With LDA, we obtain for Sn substituting for Si in A15 Mo3Si [Pm-3n] (1 in 8) (remark: doubtful: it includes the strain energy of another functional's geometry) a ΔE_sub of 1.71 eV.
With r²SCAN+D3(BJ)-ATM, we obtain for Ta substituting for V in α-TeVO4 [P21/c] (1 in 8) (remark: doubtful: it includes the strain energy of another functional's geometry) a ΔE_sub of -1.27 eV.